Crystal	System	Functional	Remark	Harmonic wavenumber (intensity-weighted mean) [cm-1]
α-cristobalite SiO2(101) with a single-silanol density of 4.9 nm⁻²	band of the C-C stretch of CH3 bonded to C (the lower in wavenumber of 2 such; 2 modes per cell) at the reacting site after the step O-SiMe3* + [AlMe2(OiPr)]2 → O-Al2Me3(OiPr)2* + SiMe4 (earlier: SiMe3(NMe2) binds at O-H and loses NMe2 as HNMe2), 1.6 nm² cell	DFT-PBEsol	such values missed their lab check in r2SCAN+rVV10; the product may have lower forms	839